Computed values

compound, space group, case, functional, remark, result
reaction CH3OH* → CH3* + OH* on Ru(0001) precovered with 1.3 dmbd per nm², -, "1.59 nm² cell, dmbd: 2,3-dimethylbutadiene", r2SCAN+rVV10//rev-vdW-DF2, "the same calculation in rev-vdW-DF2 missed its lab check on clean surfaces' barriers; only an estimate, as no saddle converged", "Ea from the adsorbed reactant 1.23 eV; Ea,rev (from separately adsorbed products) 2.21 eV; transition-state energy referenced to the vapor-phase reactant 0.45 eV"
ionization of the monoanion [Au(C₂O₄)(H₂O)]⁻ to the dianion [Au(C₂O₄)(OH)]²⁻ and H⁺ in aqueous media, -, "ligand, in any protonation state: oxalate", r2SCAN-D4/SMD//B3LYP-D4 with 12 explicit outer waters, the same calculation in ωB97M-V/SMD missed its lab check; the method's mean absolute error on like measurements is 2.6 log units, acid dissociation constant (pKa) at 25 °C 6.7
cubic TaN (tantalum(III) nitride), Fm3̄m, "freestanding 1.14 nm thick membrane with (111) surface orientation, made, 9 atomic layers, Ta-terminated on both sides, T = 300 K, transport along [12̄1]", r2SCAN, not checked against measurements, ballistic-limit G/W (chemical potential shift Δμ = -0.2 eV) 12.3 G₀/nm; ballistic-limit G/W (chemical potential shift Δμ = -0.1 eV) 13.9 G₀/nm; ballistic-limit G/W (chemical potential shift Δμ = +0.1 eV) 14.3 G₀/nm; ballistic-limit G/W (chemical potential shift Δμ = +0.2 eV) 14.7 G₀/nm
amorphous Ga-Zn oxide (Ga:Zn = 2:1), -, "O atom (bonded to 1 Ga and 2 Zn; to 2 Ga and 1 Zn without the defect; 3.95 Å from the defect) at an O vacancy (charge +2; the missing O was bonded to 3 Ga; nearest metals Ga at 1.7 Å, Ga at 1.9 Å, Ga at 2.5 Å, Ga at 3.3 Å and Zn at 3.3 Å)", LAK on r2SCAN geometries, such values missed their lab check; a learned potential made the glass; includes a lasting rearrangement of the glass, oxygen-17 quadrupolar coupling C_Q 5.52 MHz
Mo(110) (clean), -, "band of the C-H stretch of CH2 bonded to C and three Mo (the lower in wavenumber of 2 such; one mode per cell) at the reacting site after the step Et* → CH2=CH2* + H* (earlier: Et is adsorbed alone), simulation cell of 1.1 nm²", rev-vdW-DF2, such values missed their lab check in r2SCAN+rVV10; the product may have lower forms, harmonic vibrational wavenumber ν̃ 2391 cm^-1
Cu, Fm-3m, "cleavage through a sheet of S on Cu sites in the (111) plane, 9.04 S per nm² or 1 per 2 primitive cells of the plane, neutral cell, cut between atomic planes 2.06 Å apart, with S on the relaxed surface after cleaving", r2SCAN, -, S Bader charge -0.47 e; closest S-Cu contact 2.264 Å; height h_S above the highest host surface atom 0.63 Å
Si(001)-(2×1) surface terminated with hydrogen except at the reaction site, -, "band of the umbrella of GeH3 bonded to Ge (mixed with the umbrella of GeH3 bonded to Si; one mode per cell) at the reacting site after the step Ge2H6(g) → GeH3* + GeH3* (at the two atoms of one dimer (bare Si and bare Ge)), simulation cell of 2.4 nm²", rev-vdW-DF2, the product may have lower forms, harmonic vibrational wavenumber ν̃ 735 cm^-1
Si₄O₅N₂ in non-crystalline form, -, "reaction Si-N + HCl → Si-Cl + H-N of one molecule with one Si-N bond, single site selected for low ETS, d(Si–N) = 1.75 Å, attacked Si bonded to 2 O + 2 N, leaving N to 3 Si, ∠Si–N–Si = 115° and 129° from this bond", PBE0-D3(BJ) on r2SCAN+rVV10 geometries, the same calculation in r2SCAN+rVV10 missed its lab check on reaction energies; a learned potential made the glass; the attacked bond doesn't fully break, "reaction energy ΔE referenced to the isolated molecule and the bare glass, negative if favorable -0.26 eV"
(100) HfF₄, -, "reaction Hf* + 4 F* + 3 Htfac(g) → Hf vacancy + HfF(tfac)3(g) + 3 HF(g) (tfac = trifluoroacetylacetonate) at a top Hf atom (originally bonded to 6 F), cell area 1.52 nm²", r2SCAN+rVV10, this method missed its lab check on which materials etch, "overall reaction energy, normalized per atom removed 3.17 eV"
"hydroxylated α-Al2O3(0001), with 5.1 terminal OH and 5.1 bridging OH per nm²", -, "C atom (bonded to H and 2 C; one of 3 alike) of intact adsorbed pyridine, coverage 0.73 per nm²", r2SCAN on r2SCAN+rVV10 geometries, a bond of the surface opens, "net Bader charge of the carbon atom in the ground state 0.01 e; final-state partial charge on C from Bader analysis, including the charge of the core hole -1.24 e; gain in QTAIM electron population of the adsorbate due to the core hole (exaggerates the charge transfer) 0.11; range (max − min) of C 1s shifts over like atoms in the initial-state approximation 0.35 eV"
OH-terminated amorphous InGaZnO₄ (6.9 OH nm⁻²), -, "band of the bend of OH bonded to Ga and In (the higher in wavenumber of 2 such; one mode per cell) at the reacting site before the step O-AlCl2* + H2O → O-AlCl(OH)* + HCl (earlier: AlCl3 monomer binds at O-H and loses Cl as HCl), simulation cell of 1.2 nm²", PBEsol, "not checked against measurements; one small patch, and a learned potential made the glass; rough, from few k-points", per-cell infrared absorption intensity summed over x and y in the surface plane 100 km/mol
attack of H₃PO₄ on Si(OH)₃-OTi(OH)₃ (a cluster representing titanium silicate) that breaks the Si–O bond in water, -, "explicit solvation by 3 further H2O, 1 mol dm⁻³ etchant, by an associative mechanism", LC-ωPBE-D3(BJ)/SMD//B3LYP-D4, "this method missed its lab check; includes the metal's uptake of water; the metal may hold too few waters; forms with a further bridge, which can be much lower, were left out", "ΔG(separated reactants → reactant complex) at 25 °C -16.5 kJ mol⁻¹; ΔG‡(TS1) vs. separated reactants (Si–O formation, 25 °C) 23.5 kJ mol⁻¹; ΔG of the adduct intermediate with respect to the separate reactants at 25 °C 17.5 kJ mol⁻¹; Gibbs free energy change ΔG on going from the separated reactants to the second TS (Si–O scission) at 25 °C 37.7 kJ mol⁻¹; relative Gibbs energy of the post-reaction complex (25 °C, separated reactants as zero) -0.7 kJ mol⁻¹"
reaction Ru(Me-amd)2* → Ru(Me-amd)* + Me-amd* on Al/Ru-terminated RuAl(110), -, "Me-amd: N,N'-dimethylacetamidinate", rev-vdW-DF2, "the barrier may be far too high, as the path may not begin at the reactant's lowest pose", "TS Ru···N distance (bond cleavage) 3.10 Å; imaginary frequency of the transition state (magnitude, rigid slab) 61 cm^-1; net QTAIM charge on the adsorbate in the transition state -1.45 e; ZPE correction to Ea,fwd -0.03 eV"
reconstructed adsorbate-free β-Si₃N₄(0001), -, "one impact of a neutral 25 eV He atom, θ = 0° from the surface normal, impact parameter b = 1.78 Å (N, depth 0.8 Å) and 0.46 Å (Si, depth 1.9 Å), T_slab = 0 K, depth = 0 at the topmost host atom, negative above", r2SCAN molecular dynamics, "the pseudopotentials make the closest collision's repulsion too low; one trajectory, not a mean", instantaneous slab kinetic energy (t = 0.4 fs) 0.00 eV; instantaneous slab kinetic energy (t = 2.2 fs) 0.00 eV; instantaneous slab kinetic energy (t = 4.1 fs) 0.00 eV; instantaneous slab kinetic energy (t = 6 fs) 0.02 eV; instantaneous slab kinetic energy (t = 8.4 fs) 0.62 eV; instantaneous slab kinetic energy (t = 8.9 fs) 1.15 eV
wurtzite GaN with Mg on 8.33% of the cation sites and Si on 8.33% of the cation sites, -, "(0001) film at -2% biaxial strain, one quasi-random Ga40Mg4Si4N48 cell, lowest unconstrained path found for polarization reversal in 48 formula units", r2SCAN+rVV10, not checked against measurements, polarisation switching barrier 114.5 meV per formula unit
Zn₂SnO₄ (P₄₁₂₂) with a 3.12% Ge fraction on the Zn sublattice (7.7×10²⁰ cm⁻³), -, "ordered array of neutral impurities, 6 nearest-neighbor O, pure host's r2SCAN lattice, local symmetry 2, spin-orbit coupling neglected", LAK on r2SCAN geometries, "not checked against measurements; another form is close in energy, and other methods may prefer it", EF − EC (undoped host with the same number of electrons in jellium) 1.366 eV
iPr-amd adsorbed on Al-terminated NiAl(100), -, "iPr-amd: N,N'-diisopropylacetamidinate", rev-vdW-DF2, -, "shortest N-Al distance (adsorbate N, surface Al) 1.95 Å; d_max(C-C) within the adsorbate 1.53 Å; d_max(C-N) within the adsorbate 1.49 Å"
an extra K atom in amorphous WSi2, -, "relaxed from the largest voids, mean over sites", r2SCAN, not checked against measurements; a learned potential made the glass, solution energy referenced to bulk K 2.90 eV
α-cristobalite SiO2(101) with 4.9 single silanols per nm², -, "F atom (bonded to Si of the surface) of adsorbed atomic F, coverage 0.61 per nm²", PBEsol ΔSCF on r2SCAN+rVV10 geometries, "its lab check passed, but had no case like this; at best metastable, as a reacted form is lower; a bond of the surface opens", "F 1s core ionization energy (relative to the vacuum level of the surface with no adsorbate, calibrated using one experimental peak) 692.30 eV"
substitutional F on the N site (F_N) in freestanding monolayer h-BN, -, -, dielectric-dependent range-separated hybrid r2SCAN, the conduction band edge is a weakly bound state; a charge is only barely stable; such values missed their lab check, transition level ε(2+/+) measured down from the CBM 6.54 eV; donor ionization energy (+/0) 6.41 eV
cubic gallium monoarsenide, -, "Rh_Ga center, total magnetization (μB): 0 for q = +2, 1 for q = +1", HSE06, one charge would lose its carrier to a band; such values missed their lab check, "relaxation energy in charge state +2, from the equilibrium geometry of charge state +1 0.15 eV; mean number of phonons emitted (Huang–Rhys factor) on relaxing in charge state +2 from the charge +1 geometry 11; ħΩ (charge +2, +2/+1 configuration coordinate) 12 meV; relaxation energy in charge state +1, from the equilibrium geometry of charge state +2 0.16 eV; mean number of phonons emitted (Huang–Rhys factor) on relaxing in charge state +1 from the charge +2 geometry 12; ħΩ (charge +1, +2/+1 configuration coordinate) 13 meV"
WC, P-6m2, "interstitial P, another low site, P next to 3 C, 1.68 Å from the nearest ideal C site", r2SCAN, "not checked against measurements; the small cell strains the interstitial, raising its energy", "ΔE without ZPE vs. the lowest-energy r2SCAN site (P next to 6 W and 9 C, host C off-lattice) 0.22 eV"
the gas-phase dissociative ionization e⁻ + TiCpBr2 → TiCpBr + Br⁺ + 2 e⁻, -, -, CCSD(T)//ωB97X-D3(BJ), not checked against measurements; some of this molecule's thresholds have a large triples correction, 0 K thermochemical threshold energy 15.54 eV
exit-channel complex of the gas-phase NbH₂F₃ + SiH₄ → NbH₃F₂ + SiH₃F ligand exchange, -, S = 0, r2SCAN-D4//ωB97X-D3(BJ), not checked against measurements, relative enthalpy ΔH at 298 K (isolated reactants taken as zero) -12.9 kJ mol⁻¹